Computed values

Formula; Space group; System; Functional; Remark; Result
HfO2; -; knocked-on oxygen atom, monoclinic baddeleyite structure, axes a < b < c, β = 99°, bonded to 3 Hf, 192-atom cell at 0 K, kicked about 3° off the line of one of its bonds, away from that neighbour, 33° from pointing at a bonded neighbour, 112° from the c axis, on a line that passes 1.0 Å from the O atom 2.3 Å ahead, one trajectory after a recoil of 29.7 eV; r2SCAN molecular dynamics; -; "kinetic energy of the primary knock-on atom at 312.86 fs 0.17 eV; kinetic energy of the primary knock-on atom at 470.36 fs 0.03 eV"
amorphous SiBCN (hydrogen content 8 at.%, cell composition Si28B24N54C8H10); -; reaction Si-C + H2O → Si-OH + H-C of one molecule with one Si-C bond, one representative site, d(Si–C) = 1.9 Å, attacked Si bound to 2 N + 2 C, leaving C to 2 B + 2 Si, ∠Si–C–X = 95°, 115°, 130°; r2SCAN+rVV10; "this method missed its lab check on reaction energies; the glass is a bond-switching model; other bonds change too; this glass's gap and easiest reactions may be those of defects; the attacked bond doesn't fully break"; "reaction free energy (25 °C, 1 bar of each gas) 2.16 eV; reaction free energy (400 °C, 1 bar of each gas) 2.81 eV; reaction free energy (900 °C, 1 bar of each gas) 3.66 eV"
SiCl3 adsorbate on PtSi(011) with Si termination, indexed with axes b < a < c; -; -; RPBE//rev-vdW-DF2; the same calculation in rev-vdW-DF2 missed its lab check; formation energy referenced to gas-phase HCl, SiH4 and H2 -2.57 eV
reaction Zn(C2H5)(dmap)* → Zn(dmap)* + C2H5* on Cu(111); -; dmap: 1-dimethylamino-2-propoxide; optB88-vdW//rev-vdW-DF2; the same calculation in rev-vdW-DF2 missed its lab check; "energy barrier for the surface reaction from the adsorbed initial state 0.43 eV; apparent activation energy relative to the gas-phase reactant -1.26 eV"
beta-Si3N4; No. 176; Si(i) center, charge -1, spin 1/2, about Cs symmetry, nucleus: N with 3 Si at 1.73 to 1.75 Å, 2.96 Å from the atom with the most spin, mean of 2 alike; r2SCAN on HSE06 geometries; -; "quadrupolar coupling constant C_Q for nitrogen-14 -2.47 MHz; ∫(ρ↑ − ρ↓) dV over the atom's Voronoi cell 0.029 electrons"
amorphous Al2O3 surface with 7.2 F atoms per nm²; -; reaction F* + MoOCl4 → Cl* + MoOFCl3, 1.11 nm² supercell; r2SCAN+rVV10; "this method missed its lab check on barriers; a lower path may exist; includes a rearrangement of the surface; one patch of a glass that a learned potential made; the slab has a lower form"; activation barrier relative to the adsorbed state 0.96 eV
Rh3InPbS2; No. 166; crystal structure from r2SCAN; HSE06; -; Fermi velocity averaged over the Fermi surface 4.42 ×10⁵ m/s
isolated slab with 5 metal-atom layers built from bulk ferroelectric Pca21 Hf0.5Zr0.5O2 in the (111) orientation; -; polar c axis, layer-by-layer Hf/Zr ordering, 3 adsorbed NH3 per face per 45 Å² surface unit cell; r2SCAN+rVV10; "not checked against measurements; sensitive to the arrangement of H; the k-mesh can miss a band edge"; "IP of the P+ surface 3.06 eV; IP (P⁻ surface) 4.40 eV"
gas-phase reaction Hf(NMe2)3(acac) → Hf(NMe2)3 + acac; -; acac: acetylacetonato; PBE0-D3(BJ); not checked against measurements; "bond dissociation enthalpy (BDE) at 298 K 512.0 kJ mol⁻¹; molar reaction entropy Δ_rS_m at 298 K and 1 bar 225 J/(mol K)"
the reaction CH3C(CH2)N* → CH3C(CH)N* + H* on Al-terminated Al3Ta(110); -; -; harmonic transition-state theory on r2SCAN+rVV10//rev-vdW-DF2; the same calculation in rev-vdW-DF2 missed its lab check on barriers; "log10(k_f/s⁻¹) at 200 °C -1.1; log10(k_f/s⁻¹) at 300 °C 1.3; log10(k_f/s⁻¹) at 400 °C 3.0; log10 of the site-normalized backward rate constant in s⁻¹ at unit coverages, 300 °C 3.7"
gaseous HfCp2(OiPr)2; -; -; PBE0-D3(BJ); -; "electric dipole moment 0.62 D; HOMO energy, E_HOMO -6.33 eV; theoretical HOMO/LUMO gap, ΔE_H-L 6.07 eV; vibrational zero-point energy 957.1 kJ mol⁻¹; S°(298 K) 631 J/(mol K); strongest infrared absorption peak, harmonic wavenumber 816 1/cm"
gas-phase DEA pathway from Co(SiH3)(CO)3 to the fragment anion SiH3⁻ and its neutral counterpart Co(CO)3; -; -; r2SCAN-D4//ωB97X-D3(BJ); "not checked against measurements; the double hybrid and the other functionals disagree"; thermochemical reaction threshold ΔE(0 K) 1.04 eV
reaction Ru(dmbd)(CO)3* + O* → Ru(dmbd)(CO)2* + CO2* on Ru(10-11); -; dmbd: 2,3-dimethylbutadiene; rev-vdW-DF2; this method puts whole depositions too far uphill; reaction energy relative to isolated adsorbed species, without coadsorbate interactions 0.66 eV
a-InGaZnO4 cooled at a rate of 270 × 10¹² K/s; -; Ga atom (bonded to 4 O at 1.83 to 1.89 Å) (the lower in coupling of 2 such), sample 4, generated by quenching, no defect introduced; r2SCAN; "such values missed their lab check; a learned potential made the glass"; "⁷¹Ga NMR quadrupolar coupling parameter C_Q 11.1 MHz; electric-field-gradient (EFG) asymmetry η 0.23"
Pd5ZnP; P4/mmm; (001) top surface, current in that plane and perpendicular to [100], single crystal with fully diffuse surfaces; r2SCAN + a Boltzmann size-effect model; "not checked against measurements; its bulk resistivity comes from a calculation that missed its lab check"; "resistivity of a 5 nm wide square wire at 295 K 42.1 μΩ cm; resistivity of a 10 nm wide square wire at 295 K 27.3 μΩ cm; resistivity of a 20 nm wide square wire at 295 K 19.8 μΩ cm"
gaseous RhMe; -; name: methylrhodium; ωB97X-D3(BJ); a ground state's spin is unsure; r(Rh-C) 2.028 Å
pristine (110) facet of W; -; ordered monolayer of the thiol C6H6S (R-SH → RS* + ½ H2, R = phenyl), coverage 4.04 molecules nm⁻², 2 per surface cell; r2SCAN+rVV10 on rev-vdW-DF2 geometries; "this kind of calculation missed its lab check; such changes were mostly too negative"; change in work function after coating (Δφ) -2.05 eV
reaction Mo(Cp)* → Mo(cyclo[CCHCHCHCH])* + H* on Mo/N-terminated β-Mo2N(001); -; -; RPBE//rev-vdW-DF2; -; energy barrier for the surface reaction from the adsorbed initial state 1.10 eV
amorphous Ga-Zn oxide (Ga:Zn = 1:1); -; "O atom (bonded to 3 Zn; 2.51 Å from the defect) at an O vacancy holding one H (charge -1; as H on metal; the missing O was bonded to 1 Ga and 3 Zn; nearest metals Ga at 1.5 Å, Zn at 1.7 Å, Zn at 1.8 Å, Zn at 2.0 Å and Ga at 3.3 Å)"; r2SCAN; "not checked against measurements; a learned potential made the glass; metals trap two of the electrons, and in HSE06 such forms are almost never as stable as charge +1; without the cell's charged background, about 0.2 eV higher per unit of positive charge; with the core hole its sign may differ"; "O 1s BE shift (initial state only) vs. mean O BE of the defect-free film -0.80 eV; initial-state O 1s core-level binding energy shift relative to the same atom in the defect-free structure -0.39 eV"
SiO2(101) surface (α-cristobalite) bearing 4.9 OH/nm² as single silanols; -; "reaction O-Hf(MeCp)2(OMe)* → O-HfH(MeCp)2* + H2C=O (β-hydride elimination; following O-H* + Hf(MeCp)2Me(OMe) → O-Hf(MeCp)2(OMe)* + CH4; the grafted Hf is bonded to one O of the surface), 1.63 nm² surface cell"; ωB97M-V//r2SCAN+rVV10; "not checked against measurements; a lower path may exist"; "reaction barrier 2.77 eV; E_a,rev (from adsorbed products) 0.47 eV"
free pair of neutral nickel and platinum atoms; -; lowest-energy electronic solution found, vs. two non-interacting atoms; scalar-relativistic Hartree-Fock; "not checked against measurements; lacks spin-orbit coupling, which matters here"; "interaction potential at an internuclear distance of 1.6 Å 11.48 eV; interaction potential at an internuclear distance of 1.8 Å 4.372 eV; interaction potential at an internuclear distance of 2 Å 1.354 eV"
clean 2×1-reconstructed Si(001) surface with one As atom at the nearest like surface site to which the reaction site is not bonded; -; reaction GeH4(g) → GeH3* + H* (dissociative adsorption) at the two atoms of one dimer (bare Si and bare Si), 2.36 nm² surface cell; r2SCAN+rVV10; -; "zero-point vibrational energy (ZPVE) correction to the barrier height, measured from the adsorbed state -0.02 eV; ΔZPE of the transition state relative to the separated reactants 0.00 eV; ΔZPE_ads before reaction 0.03 eV; zero-point energy correction to the reaction energy from the separated reactants to the product 0.05 eV"
clean (100) surface of MgO; -; F atom (bonded to 4 Mg of the surface) of reacted F2 (split into 2 × F (on Mg)), adsorbed at a surface density of 0.71 × 10¹⁴ per cm²; HSE06 ΔSCF on r2SCAN+rVV10 geometries; "not checked against measurements; other products may be lower"; F 1s binding energy shift relative to F bonded to F in gas-phase F2 -7.13 eV
the reaction cyclo[C(CC)CHCH(O)CHCHCH]* + O* → cyclo[C(CC)CCH(O)CHCHCH]* + OH* on Mo(111); -; -; optB88-vdW//rev-vdW-DF2; not checked against measurements; reaction energy relative to isolated adsorbed species, without coadsorbate interactions 0.27 eV
clean Si(001)-(2×1) surface, ε_xx = ε_yy = +3.0%; -; reaction Al (adatom) + Si (top layer) → Al (top layer) + Si (adatom) (an adatom's exchange into the top layer), 2.51 nm² surface cell; HSE06-D3(BJ)//r2SCAN+rVV10; "not checked against measurements; a bare dimer is flat rather than buckled in some state; its electronic state is in doubt; on this stretched face a flat dimer may be lower"; "reaction barrier 0.81 eV; reverse reaction barrier 0.77 eV"
amorphous GaZnO_x (Ga/Zn = 2/1); -; "Ga atom (neighbours O at 1.83, 1.83, 1.84 and 1.88 Å; nearest metal Zn at 2.84 Å; 1.45 Å from the defect) at an O vacancy (charge +1; the missing O was bonded to 3 Ga; nearest metals Ga at 1.5 Å, Ga at 2.2 Å, Ga at 2.6 Å, Zn at 3.3 Å and Ga at 3.3 Å)"; r2SCAN; "a learned potential made the glass; this form is never the stable one in HSE06"; "s-orbital spin population in the atom's PAW sphere 0.003 electrons; on-site p spin magnetisation within the PAW radius 0.005 electrons; spin-up minus spin-down d occupation in the atom's PAW sphere 0.002 electrons"
decomposition of surface-bound SiHCl3 to SiHCl2* and Cl* on Ru/Si-terminated CsCl-type RuSi (110); -; -; rev-vdW-DF2; "this method missed its lab check; it probably has a faster way to split; DFT didn't follow the whole path"; "energy barrier for the surface reaction from the adsorbed initial state 0.62 eV; apparent activation energy relative to the gas-phase reactant 0.23 eV"
the aqueous reaction HF + Si(OH)3(OSiF(OH)2) → SiF2(OH)2 + Si(OH)4; -; undissociated molecules at 1 mol/L in pure water, no explicit solvent; r2SCAN-D4/SMD//B3LYP-D4; "checked against only a few measurements; the continuum hydrates HF too weakly"; ΔG at 25 °C -29.9 kJ mol⁻¹
Cu2O; No. 224; diffusion of interstitial Zn, path: the lowest for long-range travel, charge 0; r2SCAN; not checked against measurements; E_mig 0.72 eV
NiAl; Pm-3m; Ag migration by the vacancy mechanism, on Ni's site, paired with a vacancy of Ni; r2SCAN; -; "m_Ag at the TS 0.0 μ_B; relaxation volume at the saddle point 11.8 Å³; shortest Ag–Al separation in the transition-state geometry 2.56 Å; shortest Ag–Ni separation in the transition-state geometry 2.77 Å"
2H-WSe2 (P63/mmc) with a substitutional Ta_W density of 6.7×10²⁰ cm⁻³ (4.17% of the W sublattice); -; layered crystal in bulk form, neutral dopant superlattice, r2SCAN+rVV10 cell parameters of the undoped host, SOC excluded; HSE06 on r2SCAN+rVV10 geometries; "not checked against measurements; the sampled k-points may miss some valleys"; valence band maximum relative to the Fermi level in the undoped crystal with the same hole density and a uniform neutralising background 0.310 eV
H-capped germanium (100)-(2×1) surface, one H on each atom of the dimers; -; reaction Ge-H* + BCl3 → Ge-Cl* + BHCl2, 1.28 nm² supercell; r2SCAN+rVV10; not checked against measurements; "reaction energy with the products still adsorbed, referenced to the separated reactants -0.36 eV; reaction energy from the separated reactants to the separated products -0.07 eV; by-product desorption energy 0.29 eV"